Hf2NbCN2 [I4mm] / DFT-r2SCAN / lattice constant a 3.194 Å / lattice constant c 13.63 Å / density 11.70 g/cm³ / mean distance to the nearest neighbour 2.230 Å / shortest distance between two atoms 2.206 Å
GaCoV2 [P4/mmm] / DFT-r2SCAN / lattice constant a 3.560 Å / lattice constant c 3.922 Å
GaYO3 [C2/c], point defect N_O (site 1 of 3), 1 in 24 / DFT-HSE06 / lattice constant a 10.18 Å / lattice constant b 9.538 Å / lattice constant c 5.635 Å / mean distance from the doped site to its nearest neighbour 1.881 Å / change in volume per atom 0.516 %
CoNa2F2Cl2 [C2/m] / DFT-PBEsol / lattice constant a 11.77 Å / lattice constant b 3.590 Å / lattice constant c 6.364 Å
M-type gadolinium orthotantalate, point defect Lu_Ta, 1 in 4 / DFT-PBEsol / lattice constant a 7.102 Å / lattice constant b 10.93 Å / lattice constant c 5.168 Å / mean distance from the doped site to its 4 nearest neighbours 2.130 Å / change in volume per atom 1.103 %
Ga2In3P3Sb2 [Cm] / DFT-r2SCAN / lattice constant a 13.99 Å / lattice constant b 4.226 Å / lattice constant c 10.34 Å
Sn7Fe5 [I4mm] / DFT-r2SCAN / lattice constant a 8.502 Å / lattice constant c 6.543 Å
In7P2As2Sb3 [Cm], point defect Ge_As (site 2 of 2), 1 in 6 / DFT-r2SCAN / lattice constant a 7.618 Å / lattice constant b 4.395 Å / lattice constant c 25.60 Å / mean distance from the doped site to its 4 nearest neighbours 2.622 Å / change in volume per atom -0.163 %
Cu3SbSe4 [Pmn21], P substituting for Se (site 1 of 3), 1 in 16 / DFT-r2SCAN / lattice constant a 7.924 Å / lattice constant b 6.854 Å / lattice constant c 6.582 Å / mean distance from the doped site to its 4 nearest neighbours 2.287 Å / change in volume per atom -1.213 %
Sn3AuNa2 [P6_3/mmc], point defect In_Na (6-fold site), 1 in 8 / DFT-r2SCAN / lattice constant a 9.752 Å / lattice constant c 7.517 Å / mean distance from the doped site to its 6 nearest neighbours 3.256 Å / change in volume per atom 0.995 %
Mo3WS6Te2 [Pm] / r2SCAN+rVV10 / lattice constant a 5.614 Å / lattice constant b 3.266 Å / lattice constant c 13.16 Å
Zn3Se2Te [P3m1], point defect Bi_Se (site 1 of 4), 1 in 16 / DFT-r2SCAN / lattice constant a 4.120 Å / lattice constant c 20.41 Å / mean distance from the doped site to its 4 nearest neighbours 2.652 Å / change in volume per atom 1.336 %
TiAl2 [I41/amd], Co substituting for Al (next to 8 Al and 4 Ti), 1 in 16 / DFT-r2SCAN / lattice constant a 3.925 Å / lattice constant c 24.00 Å / mean distance from the doped site to its 12 nearest neighbours 2.741 Å / change in volume per atom -1.888 %
fergusonite gadolinium orthoniobate, point defect Ru_Nb, 1 in 4 / DFT-PBEsol / lattice constant a 6.988 Å / lattice constant b 11.03 Å / lattice constant c 5.047 Å / change in volume per atom -0.759 %
TaTi [P4/mmm] / DFT-r2SCAN / lattice constant a 4.660 Å / lattice constant c 6.470 Å
Bi2Pb2KCs [Cm], point defect Sn_Bi, 1 in 12 / DFT-r2SCAN (remark: doubtful: a label or description may not fit the structure that was computed) / lattice constant a 12.26 Å
Cr3Si-type RhNb3, point defect Au_Rh, 6.25% Au / DFT-r2SCAN / lattice constant a 5.152 Å / mean distance from the doped site to its 12 nearest neighbours 2.916 Å / change in volume per atom 0.240 %
CdSbO3 [R3] / DFT-r2SCAN / lattice constant a 5.668 Å / lattice constant c 14.58 Å
Zn2CdO3 [I-4m2] / DFT-HSE06 / lattice constant a 3.331 Å / lattice constant c 14.33 Å / density 6.081 g/cm³ / mean distance to the nearest neighbour 2.021 Å / shortest distance between two atoms 1.988 Å
Zn4AuIr2 [Cmmm] / DFT-r2SCAN / lattice constant a 5.905 Å / lattice constant b 8.573 Å / lattice constant c 4.242 Å
B1 calcia, point defect Mn_Ca, 1 in 16 / DFT-r2SCAN / lattice constant a 4.772 Å / mean distance from the doped site to its 6 nearest neighbours 2.334 Å / change in volume per atom -1.440 %
cesium tribromocuprate(II) [C222_1], point defect Ag_Cu, 1 in 8 / DFT-HSE06 / lattice constant a 7.866 Å / lattice constant b 13.03 Å / lattice constant c 13.14 Å / mean distance from the doped site to its 4 nearest neighbours 2.637 Å / change in volume per atom 0.896 %
NbTi2Zr4N7 [R-3m], point defect Sc_Zr (site 2 of 2), 8.33% Sc / DFT-r2SCAN / lattice constant a 3.156 Å / lattice constant c 54.02 Å / mean distance from the doped site to its 6 nearest neighbours 2.238 Å / change in volume per atom -0.392 %
zirconium(IV) molybdate [P-3m1], point defect Zn_Mo, 16.7% Zn / r2SCAN+D3(BJ) / lattice constant a 6.015 Å / lattice constant c 4.904 Å / mean distance from the doped site to its 4 nearest neighbours 1.976 Å / change in volume per atom -11.90 %